First-principles data

orthorhombic RbCsC2 (space group Pnma), neutral V_C, 32-atom cell
functional: r2SCAN
remark: doubtful
largest atomic spin magnetic moment: 1.582 μB

rhombohedral TlRbC2O6 (space group R-3)
functional: r2SCAN
lattice parameter a: 5.050 Å
lattice parameter c: 20.14 Å

trigonal Ga2Fe6B (space group P31m), neutral V_Fe (9-fold site), 27-atom cell
functional: HISS
DOS near EF (about ±0.4 eV): 0.164 states/eV per atom
degree of spin polarisation around EF: -26.02 %
net spin magnetic moment per cell: 44.84 μB
largest atomic spin magnetic moment: 2.978 μB

orthorhombic AgSbSe (010) (space group Pnma), 6.4 Å film
functional: r2SCAN
average nearest-neighbor distance ⟨dNN⟩: 2.553 Å
slab thickness d between the centres of the outermost atoms: 4.678 Å
shortest interatomic distance: 2.518 Å

rhombohedral ScO (space group R-3m)
functional: HSE06
remark: doubtful
calculated HOMO-LUMO gap: 0.000 eV

orthorhombic Sn2Al2GaRhSc3 (010) (space group Amm2), 17.9 Å film
functional: rev-vdW-DF2
calculated band gap: 0.00 eV

wurtzite BeO (space group P6_3mc), P_O, 6.25% P
functional: r2SCAN0
calculated widest DOS gap near the Fermi level EF: 4.275 eV
calculated HOMO-LUMO gap: 3.075 eV
net spin magnetic moment per cell: 1 μB
largest atomic spin magnetic moment: 0.360 μB
experiment: undoped BeO (P63mc): band gap = 10.6 eV

La6BiO12 (space group R-3), Cl substituting for O (next to 1 Bi), 1 in 24
functional: r2SCAN
DOS near EF (about ±0.4 eV): 0.731 states/eV per atom

orthorhombic AlCa2Si (010) (space group Amm2), 15.5 Å film
functional: PBEsol
electron work function: 3.37 eV

rhombohedral Al4InAsSb4 (11-20) (space group R3m), 6.5 Å film
functional: HISS
calculated minimum vertical band gap: 0.950 eV

monoclinic Ga2Ge2O7 (space group P2_1/c), Bi_Ge, 1 in 8
functional: DD-RSH-CAM
remark: doubtful
calculated widest DOS gap near the Fermi level EF: 3.283 eV

Ca5SbP2 (space group Fmmm), Te substituting for P, 1 in 8
functional: r2SCAN
lattice parameter a: 11.34 Å
lattice constant b: 11.29 Å
lattice parameter c: 13.77 Å
average distance from the dopant site to its 8 nearest neighbors: 3.144 Å
change in average atomic volume: 1.867 %

monoclinic AlInCu2O4 (space group C2/m), neutral V_In, 32-atom cell
functional: LDA
calculated widest DOS gap near the Fermi level EF: 1.530 eV
calculated HOMO-LUMO gap: 0.000 eV

rhombohedral MoCa3O6 (space group R-3)
functional: HSE06
calculated widest DOS gap near the Fermi level EF: 4.115 eV
calculated HOMO-LUMO gap: 4.115 eV

trigonal Al5BN3As3 (space group P3m1), Te_As (site 3 of 3), 1 in 12
functional: PBEsol
DOS near EF (about ±0.4 eV): 0.159 states/eV per atom

rhombohedral GaZr2N (11-20) (space group R3m), 8.1 Å film
functional: HISS
DOS near EF (about ±0.2 eV): 0.428 states/eV per atom

1T-CrTe2, neutral V_Cr, 27-atom cell
functional: rev-vdW-DF2
average outward breathing displacement of the defect's nearest neighbours: -0.046 Å
largest displacement magnitude among host-lattice atoms: 0.078 Å

CoNi3Cu2 (space group P3m1), (11-20) surface, 4.9 Å film
functional: PBEsol
magnetization M: 0.62 μB per atom

cubic Pt2Bi2O7 (space group Fd-3m), Cr_Pt, 1 in 8
functional: PBEsol
remark: doubtful: the moment doesn't fit the electron count, so bands are partly filled on this k-mesh
net spin magnetic moment per cell: 2.108 μB
largest atomic spin magnetic moment: 1.978 μB

rhombohedral GeSi13 (space group R3), neutral Cu_i, 28-atom cell
functional: LDA
calculated widest DOS gap near the Fermi level EF: 0.306 eV
calculated HOMO-LUMO gap: 0.000 eV

IrCo2 (space group P-3m1), Ni substituting for Co (site 4 of 4), 12.5% Ni
functional: r2SCAN
remark: not the ground state
lattice parameter a: 2.624 Å
lattice parameter c: 24.62 Å
average distance from the dopant site to its 12 nearest neighbors: 2.550 Å
change in average atomic volume: -0.002 %

triclinic Zn3Ag9Sr (space group P-1), neutral V_Ag (12-fold site), 26-atom cell, from the pure elements
functional: MACE-MPA-0 (machine-learned potential)
energy of formation: 0.73 eV

tetragonal Zn3Zr2Hf (space group P4/mmm), neutral O_i, 24-atom cell, from the pure elements
functional: PBEsol
energy of formation: -3.63 eV

monoclinic MoW2Ta2S10 (space group Cm), two-dimensional crystal, 2 layers
functional: rVV10
DOS near EF (about ±0.2 eV): 0.276 states/eV per atom

orthorhombic Ni9La2Si (space group Cmmm), neutral V_La, 36-atom cell, from the pure elements
functional: PET-OMat-S (machine-learned potential)
energy of formation: 4.38 eV

Ta4V2Si5 (space group C2/c), As substituting for Si (next to 3 Si, 5 Ta and 2 V), 1 in 20
functional: LDA
DOS near EF (about ±0.4 eV): 0.566 states/eV per atom

Au6Ag5Sn (space group C2/m), (010) surface, 8.7 Å film
functional: vdW-DF-C09
DOS near EF (about ±0.2 eV): 0.304 states/eV per atom

ScZr2InN (space group P4/mmm), neutral N vacancy, 30-atom cell, from the pure elements
functional: HSE06
remark: doubtful: it includes the strain energy of another functional's geometry
energy of formation: 3.91 eV

trigonal W3Ti2Hf3C4 (space group P3m1), neutral Ti_W (site 1 of 3), 48-atom cell
functional: r2SCAN
DOS near EF (about ±0.4 eV): 0.675 states/eV per atom

TaNbCr3Ni (space group P2/m)
functional: HSE06
DOS near EF (about ±0.4 eV): 0.911 states/eV per atom

monoclinic Zn4Ir4YLa3Ca4 (space group C2)
functional: PBEsol
mean atomic volume: 23.3 Å^3/atom

chalcopyrite SnZnP2, Hf_Zn, 1 in 8
functional: r2SCAN
lattice parameter a: 5.691 Å
lattice parameter c: 11.41 Å
average distance from the dopant site to its 4 nearest neighbors: 2.485 Å
change in average atomic volume: 2.212 %